Calculated properties

With DFT (LDA), we obtain for Cs2K2OAt2 (I4/mmm, #139) a cell volume per atom of 38.2 A^3/atom.
Calculations on Rb4ClBr3 (Pm-3m) (-2.4% uniaxial strain along [110]) with hybrid DFT (HSE06) yield a softest optical mode frequency at q = 0 (negative if unstable) of 32.63 cm⁻¹.
Calculations on V6Mo3ZnRu2 intermetallic (Immm, #71) with DFT (r2SCAN) yield a cell volume per atom of 13.8 A^3/atom.
Calculations on ordered Sr0.5Ca0.5Bi2O4 (Cm, #8) with rVV10 (remark: without LO-TO splitting) yield a top zone-centre optical mode of 630 cm⁻¹.